DFT results

Within DD-PBE0 on HSE06 geometries, the Ta(Zr)–Al(Zr) pair in monoclinic ZrO2 [P2_1/c, No. 14] (charge +1, spin 1/2, about C1 symmetry, nucleus: Ta with 7 O at 1.95 to 2.26 Å, part of the defect, 4.04 Å from the atom with the most spin) (remark: transition-metal guests' couplings missed their lab check; a lower, rearranged state exists; the isotropic part lacks core polarization) is found to have a ¹⁸¹Ta anisotropic hyperfine parameter b (A∥ = a + 2b) of 0.27 MHz.
Within r2SCAN on HSE06 geometries, the Ta(Hf)–Sr(Hf) pair in monoclinic HfO2 (charge 0, spin 1/2, about C1 symmetry, nucleus: Ta with 7 O at 1.86 to 2.23 Å, part of the defect, 3.87 Å from the atom with the most spin) (remark: transition-metal guests' couplings missed their lab check; the isotropic part lacks core polarization; in a test radical the isotropic part was over 25% off the all-electron value) is found to have a ¹⁸¹Ta anisotropic hyperfine parameter b (A∥ = a + 2b) of 0.11 MHz.
Within hybrid DFT (HSE06), the Ta(Hf)–Sr(Hf) pair in ordered Hf0.5Zr0.5O2 [Pc, No. 7] (polar orthorhombic phase, Hf and Zr in alternate (001) planes, charge -2, spin 1/2, about C1 symmetry, nucleus: Ta with 7 O at 2.02 to 2.33 Å, part of the defect and with the most spin) (remark: transition-metal guests' couplings missed their lab check; the orbital term is left out, and may be large; the isotropic part lacks core polarization; in a test radical the isotropic part was over 25% off the all-electron value) is found to have a ¹⁸¹Ta anisotropic hyperfine parameter b (A∥ = a + 2b) of -75.3 MHz.